Computed values

With DFT-r2SCAN, we obtain for Cs2 F4 Mg1 (I4/mmm) an in-plane (ab) hole effective mass of 2.8 m_e and a hole eff. mass (c direction) of 14 m_e. With DFT-r2SCAN, we obtain for ordered Sr$_{0.25}$Ca$_{0.75}$SnO$_3$ (Pm) a m*$_h$ (7° off [10$\bar{1}$]) of 2.6 m_e, a hole effective mass along the b axis of 3.7 m_e and a m*$_h$ (6° off [101]) of 5.2 m_e. Calculations on C (carbon) (Immm) with r2SCAN+rVV10 yield a hole effective mass along the a axis of 0.81 m_e, a hole effective mass along the b axis of 0.82 m_e and a hole eff. mass (c direction) of 1.3 m_e. In the lab, C (diamond, Fd-3m) shows a hole mass of 1.1 m_e (single crystal, 1e+16 carriers per cm³, 300 K, type IIb, p-type, optical) and a hole mass of 0.75 m_e (298 K). Calculations on Ir1 K2 O12 Te3 (C2/m) with DFT-r2SCAN yield a hole eff. mass (c direction) of 1.2 m_e and a hole effective mass along the b axis of 9.1 m_e. Calculations on KHfS3 (C2/c) with r2SCAN+rVV10 yield a m*$_h$ (∥ [10$\bar{1}$]) of 4.3 m_e and a hole effective mass m$_h$* at 28° from the (001) normal of 14 m_e. Calculations on Br8 Pb1 Pu1 Rb2 (P2/m) with r2SCAN+rVV10 yield a m*$_h$ (∥ [101]) of 1.8 m_e and a hole effective mass along the b axis of 4.0 m_e. Calculations on Br1 F5 Hg1 (C2/c) with r2SCAN+rVV10 yield a hole effective mass m$_h$* at 7° from the (001) normal of 1.6 m_e, a hole effective mass at 7° from the a axis of 2.3 m_e and a hole effective mass along the b axis of 2.5 m_e. With r2SCAN+rVV10, we obtain for H1 In1 Se2 (Cc) a hole eff. mass (c direction) of 0.76 m_e, a hole effective mass along the b axis of 0.80 m_e and a hole effective mass perpendicular to the bc plane of 22 m_e. With DFT-r2SCAN, we obtain for olivine NaYbGeO$_4$ a hole effective mass along the b axis of 2.1 m_e, a hole eff. mass (c direction) of 7.0 m_e and a hole effective mass along the a axis of 20 m_e. With r2SCAN+rVV10, we obtain for As2 In2 O1 Rb2 (C2/m) a hole effective mass along the b axis of 0.39 m_e, a hole eff. mass (c direction) of 2.3 m_e and a hole effective mass perpendicular to the bc plane of 4.7 m_e. Calculations on KLiCdSe2 (P3m1) with r2SCAN+rVV10 yield an in-plane (ab) hole effective mass of 0.97 m_e and a hole eff. mass (c direction) of 3.5 m_e. With DFT-r2SCAN, we obtain for Cs2 Pb3 (C2/c) a hole eff. mass (c direction) of 0.044 m_e, a hole effective mass along the b axis of 1.5 m_e and a hole effective mass perpendicular to the bc plane of 3.4 m_e. With r2SCAN+rVV10, we obtain for Ac2 In1 K3 S6 (C2/m) a hole effective mass at 4° from the a axis of 3.5 m_e, a hole effective mass along the b axis of 3.6 m_e and a hole effective mass m$_h$* at 4° from the (001) normal of 7.7 m_e. Calculations on C$_{10}$H$_{10}$BrClN$_2$OS (P$\bar{1}$) with r2SCAN+rVV10 yield a m$_h$* (30° from a*) of 6.1 m_e, a m*$_h$ (15° off [11$\bar{1}$]) of 6.3 m_e and a m*$_h$ (17° off [011]) of 8.7 m_e. Calculations on Al1 Cs1 O4 Ti1 (Imm2) with DFT-r2SCAN yield a hole effective mass along the a axis of 5.5 m_e, a hole effective mass along the b axis of 17 m_e and a hole eff. mass (c direction) of 19 m_e. With r2SCAN+U, we obtain for ZnNiTiO4 (Imma) a hole effective mass along the a axis of 0.96 m_e, a hole eff. mass (c direction) of 21 m_e and a hole effective mass along the b axis of 44 m_e. Calculations on Hf1 Rb2 Se6 U2 (C2/m) with r2SCAN+rVV10 yield a hole effective mass along the b axis of 4.8 m_e and a hole effective mass along the a axis of 8.5 m_e. Calculations on Gd6 S14 Si2 Zn1 (P3) with DFT-r2SCAN yield an in-plane (ab) hole effective mass of 3.2 m_e and a hole eff. mass (c direction) of 3.8 m_e. With DFT-r2SCAN, we obtain for Ag1 Al1 Mg2 S4 (I$\bar{4}$2m) an in-plane (ab) hole effective mass of 1.9 m_e and a hole eff. mass (c direction) of 5.5 m_e. Calculations on Cs3 Pu1 Se6 Y2 (C2/m) with r2SCAN+rVV10 yield a hole effective mass along the b axis of 26 m_e and a hole effective mass along the a axis of 38 m_e. With DFT-r2SCAN, we obtain for ordered Ba$_{0.75}$Sr$_{0.25}$MgF$_4$ (Cm) a hole effective mass along the b axis of 3.4 m_e and a hole effective mass m$_h$* at 13° from the (001) normal of 29 m_e. With DFT-r2SCAN, we obtain for Ag5 Ba2 Bi1 S6 (C2/m) a hole effective mass along the b axis of 0.81 m_e, a hole effective mass at 10° from the a axis of 2.7 m_e and a hole effective mass m$_h$* at 10° from the (001) normal of 6.0 m_e. With r2SCAN+rVV10, we obtain for Al1 Br1 Hg1 Te1 (P3m1) an in-plane (ab) hole effective mass of 1.2 m_e and a hole eff. mass (c direction) of 1.1 m_e. Calculations on B1 Cl4 Na1 (I$\bar{4}$2m) with DFT-r2SCAN yield an in-plane (ab) hole effective mass of 1.8 m_e and a hole eff. mass (c direction) of 2.0 m_e. Calculations on Ac1 Br1 O4 W1 (C2/m) with DFT-r2SCAN yield a hole eff. mass (c direction) of 0.48 m_e. With r2SCAN+rVV10, we obtain for Ce1 Cl6 Pt1 (C2/m) a hole effective mass perpendicular to the bc plane of 0.76 m_e. With r2SCAN+rVV10, we obtain for C6H3KN2O4 (Cc) a m*$_h$ (24° off [101]) of 4.2 m_e and a hole effective mass along the b axis of 18 m_e. Calculations on C$_{15}$H$_{14}$N$_4$O$_6$ (P$\bar{1}$) with r2SCAN+rVV10 yield a m$_h$* (5° from b) of 3.8 m_e and a hole effective mass m$_h$* at 6° from the (001) normal of 27 m_e. With r2SCAN+rVV10, we obtain for Cr2 Ge1 Se6 Tl2 (C2/m) an out-of-plane hole effective mass (⊥ ab) of 0.23 m_e, a hole effective mass along the a axis of 0.77 m_e and a hole effective mass along the b axis of 8.9 m_e. With r2SCAN+rVV10, we obtain for C$_4$H$_4$CoN$_2$O$_6$V$_2$ (C2/c) an effective hole mass along a direction tilted 10° from the c axis of 3.7 m_e, a m$_h$* (10° from a*) of 13 m_e and a hole effective mass along the b axis of 18 m_e. With r2SCAN+U, we obtain for SmCo(SeO3)2Cl (P-1) a hole effective mass at 9° from the a axis of 27 m_e and a m$_h$* (13° from b) of 47 m_e. Calculations on ordered Cu$_2$Hg$_{0.6}$Zn$_{0.4}$SnS$_4$ (C2) with DFT-r2SCAN yield a hole effective mass along the b axis of 1.0 m_e, a m$_h$* (9° from a*) of 1.2 m_e and an effective hole mass along a direction tilted 9° from the c axis of 1.7 m_e.